DFT results

With vdW-DF2, we obtain for bismuth-site tellurium in MgBi2O6 (space group P4_2/mnm, No. 136) (1 out of 8) (remark: doubtful: it includes the strain energy of another functional's geometry) a substitutional energy of -1.08 eV. Calculations on titanium-site scandium (11-fold site) in Ti2Si3 (space group Fmmm, No. 69) (1 out of 12) with HSE06 (remark: doubtful: it includes the strain energy of another functional's geometry) yield a substitutional energy of -0.22 eV. With PET-OMat-S (machine-learned potential), we obtain for zinc-site gallium (site 1 of 2) in Cd3ZnS4 (space group P3m1, No. 156) (1 out of 6) a substitutional energy of 0.82 eV. Calculations on In substituting for Ga in AgGaTe2 (space group I-42d) (1 in 8) with HSE06 yield a substitutional energy of -0.01 eV. Calculations on gallium-site cadmium (site 1 of 2) in Mg2Ga (space group P31c, No. 159) (1 out of 18) with AM05 (remark: doubtful: it includes the strain energy of another functional's geometry) yield a substitutional energy of 0.20 eV. Calculations on Ge substituting for Sb in In3P2Sb (space group P21) (1 in 4) with LDA (remark: doubtful) yield a substitutional energy of 0.58 eV. With BEEF-vdW, we obtain for copper-site silver in KNaCuAs (space group P2_1/m, No. 11) (1 out of 8) (remark: doubtful: it includes the strain energy of another functional's geometry) a substitutional energy of -0.01 eV. With r2SCAN, we obtain for platinum-site cobalt in YbPt3 (space group Pm-3m, No. 221) (1 out of 24) (remark: doubtful: it includes the strain energy of another functional's geometry) a substitutional energy of 1.12 eV. With r2SCAN+D3(BJ), we obtain for hafnium-site vanadium in Hf2TiS2Se4 (space group P-3m1, No. 164) (1 out of 8) a substitutional energy of 2.37 eV. Calculations on selenium-site chlorine in Tl3VSe4 (space group I-43m, No. 217) (1 out of 16) with PET-OMat-S (machine-learned potential) yield a substitutional energy of -1.04 eV. With PBEsol, we obtain for Cu substituting for Fe in FeB4O7 (space group Cmcm) (1 in 4) a substitutional energy of 0.01 eV. With r2SCAN, we obtain for O substituting for F (next to 1 Co) in BiCo2F9 (space group P321) (1 in 27) (remark: not the ground state; doubtful: the cells may differ in a second way, such as a distortion that only some of them made, so their differences needn't come from the stated change) a substitutional energy of 1.57 eV.